Calculated properties

Co$_{2}$NiPd$_{5}$ [P2/m] / MACE-MPA-0 (machine-learned potential) / G$_{H}$ 68.39 GPa / VRH-averaged elastic modulus E 180.6 GPa / maximum zone-centre vibrational frequency of the computational cell 244.9 cm^-1 / alloy formation enthalpy from the R$\bar{3}$m parent compounds CoNi$_{3}$ and CoPd$_{3}$ 34.72 meV atom⁻¹ / Hill-averaged Poisson ratio 0.320 / aggregate compressional wave velocity V$_{P}$ 4.957 km/s
Y$_{3}$Bi$_{2}$S (11$\bar{2}$0) [P$\bar{3}$m1], 8.4 Å thin film / SevenNet-0 (machine-learned potential) / γ$_{surf}$ 0.73 J/m2
La26As13Te11Br2 [P1], far pair / DFT-r2SCAN / electronic DOS in a window of about ±0.4 eV centered on the Fermi energy 0.501 states/eV per atom / pair interaction energy (negative = attractive) -0.003 eV
NaB$_{6}$C [Amm2] / HSE12s / computed bandgap 2.33 eV
YPt$_{2}$GaGe (100) [P4/nmm], 6.2 Å thin film / SevenNet-l3i5 (machine-learned potential) / γ$_{surf}$ 0.97 J/m2
Ba$_{3}$Fe$_{2}$O$_{5}$Te [P4/mmm], nitrogen incorporated on the oxygen sublattice (site 2 of 2), 1-in-15 replacement / r2SCAN+rVV10 (remark: not the ground state) / net spin magnetisation per cell 28.75 Bohr magnetons / largest single-site spin moment (m$_{max}$) 3.849 Bohr magnetons
CaZnIn4 [Cmcm], (110) surface, 13.0 Å film / DFT-HSE06 / computed bandgap 0.00 eV
Mo3InS3 [P63/m], (0001) surface, 4.4 Å film / DFT-PBEsol / computed bandgap 0.00 eV
Rh$_{4}$CuAl$_{5}$ [P4/mmm] / DFT-PBEsol / electronic DOS in a window of about ±0.4 eV centered on the Fermi energy 0.264 states/eV per atom
Ti$_{2}$CrN$_{3}$ [P$\bar{3}$m1], neutral chromium vacancy defect, 48 atoms per supercell / HSE12s / net spin magnetisation per cell 15.23 Bohr magnetons / largest single-site spin moment (m$_{max}$) 2.583 Bohr magnetons
BaSrCo$_{3}$O$_{5}$ [Imm2] / OFR2 (remark: doubtful: it includes the strain energy of another functional's geometry) / alloy formation enthalpy from the Immm parent compounds Sr$_{2}$Co$_{3}$O$_{5}$ and Ba$_{2}$Co$_{3}$O$_{5}$ 12.10 meV atom⁻¹
WCrFeAl [F-43m] / DFT (LDA) / electronic DOS in a window of about ±0.4 eV centered on the Fermi energy 1.069 states/eV per atom / degree of spin polarisation around E$_{F}$ -28.65 % / largest single-site spin moment (m$_{max}$) 0.543 Bohr magnetons
AlInV$_{2}$O$_{8}$ [C2/m] / GAM / K$_{0}$ 92 GPa
K$_{2}$PdNiH$_{6}$ [P$\bar{3}$m1], neutral native potassium interstitial, vs. pure elements, 30 atoms/cell / r2SCAN+rVV10 / formation enthalpy 0.71 eV
LaPd$_{2}$GaGe (100) [P4/nmm], 8.6 Å thin film / DFT-r2SCAN / electronic DOS in a window of about ±0.2 eV centered on the Fermi energy 0.569 states/eV per atom
Ba$_{2}$Mg$_{6}$In (100) [C2/m], 5.3 Å thin film / DFT-PBEsol / electronic DOS in a window of about ±0.2 eV centered on the Fermi energy 0.870 states/eV per atom
CaRhGa3 [I4mm], (100) surface, 6.3 Å film / r2SCAN+rVV10 / γ$_{surf}$ 1.22 J/m2
Zn$_{4}$S$_{3}$Te [P$\bar{4}$m2], neutral sulfur vacancy defect (site 1 of 2), vs. pure elements, 32 atoms/cell / DFT-r2SCAN (remark: doubtful: it includes the strain energy of another functional's geometry) / formation enthalpy 3.90 eV
Sb$_{8}$Se$_{3}$ [C2/m] / r2SCAN+rVV10 / lattice constant a 7.283 angstrom / unit-cell parameter b 4.222 angstrom / lattice parameter c 21.11 angstrom / calculated density 6.237 g/cm^3 / mean nearest-neighbour (NN) spacing 2.884 angstrom / average distance between Se and its 3 nearest neighbours 2.895 angstrom
Hf$_{4}$Zr$_{4}$CN$_{7}$ [Cm] / DFT-HSE06 / electronic DOS in a window of about ±0.4 eV centered on the Fermi energy 0.253 states/eV per atom
LaPTe, film with its surfaces parallel to the (010) planes, thickness ≈ 8 Å, indices referred to the ordered cell / optB88-vdW / electron affinity 4.33 eV
Rh$_{3}$CoGa$_{4}$ [P4/mmm] / DFT-r2SCAN / lattice constant a 2.970 angstrom / lattice parameter c 11.92 angstrom / calculated density 10.21 g/cm^3 / mean nearest-neighbour (NN) spacing 2.552 angstrom / average distance between Co and its 8 nearest neighbours 2.500 angstrom
Sn2SiGe3 [Pmm2], N substituting for Ge (next to 2 Ge and 2 Si), 1 in 12 / DFT-HSE06 (remark: doubtful: it includes the strain energy of another functional's geometry) / ΔE$_{sub}$ 2.22 eV
MgMnZn$_{6}$ (010) [Amm2], 4.1 Å thin film / DFT-r2SCAN (remark: doubtful) / work function 4.21 eV